DFT results

tetragonal Zr₂Co₂Pt (space group P4/mbm) was studied in DFT-r2SCAN, where its ħω_p equals 3.70 eV, its square root of the mean-square Fermi velocity equals 3.59 ×10⁵ m/s, its ρ_0 × λ equals 13.7 ×10⁻¹⁶ Ω m², its plasma frequency along the direction where it is lowest equals 3.58 eV, its ω_p,max equals 3.94 eV and its ρλ product along the best axis equals 12.2 ×10⁻¹⁶ Ω m².
hexagonal Sc₆GaSn₂ (space group P-62m) was studied in DFT-r2SCAN, where its ħω_p equals 2.01 eV, its square root of the mean-square Fermi velocity equals 2.73 ×10⁵ m/s, its ρ_0 × λ equals 35.3 ×10⁻¹⁶ Ω m², its plasma frequency along the direction where it is lowest equals 1.37 eV, its ω_p,max equals 2.89 eV and its ρλ product along the best axis equals 17.0 ×10⁻¹⁶ Ω m².
Within DFT-r2SCAN, tetragonal Y₃Ag₂Au (space group P4/mmm) is found to have a ħω_p of 4.97 eV, a square root of the mean-square Fermi velocity of 6.43 ×10⁵ m/s, a ρ_0 × λ of 13.1 ×10⁻¹⁶ Ω m², a plasma frequency along the direction where it is lowest of 4.75 eV, an ω_p,max of 5.08 eV and a ρλ product along the best axis of 12.4 ×10⁻¹⁶ Ω m².
Within DFT-r2SCAN, monoclinic Fe₂Ni₈Si (space group C2/m) is found to have a ħω_p of 4.81 eV, a square root of the mean-square Fermi velocity of 3.81 ×10⁵ m/s, a ρ_0 × λ of 10.5 ×10⁻¹⁶ Ω m², a plasma frequency along the direction where it is lowest of 4.49 eV, an ω_p,max of 5.26 eV and a ρλ product along the best axis of 8.04 ×10⁻¹⁶ Ω m².